Computed values

According to r2SCAN meta-GGA, Ti₄V₇MoO₂₈ (titanium vanadium molybdenum oxide) (No. 146) has a shear modulus of 37 GPa and a Young's modulus of 93 GPa.
According to r2SCAN meta-GGA, VCuAl2 (P4/mmm) has a shear modulus of 70 GPa and a Young's modulus of 176 GPa.